Computed values

1. La₄Co₃O₁₀ [Fmm2, No. 42]: r²SCAN+U density 7.05 g/cm³, energy above competing phases 28 meV/atom, states at Fermi level 0.10 per eV per atom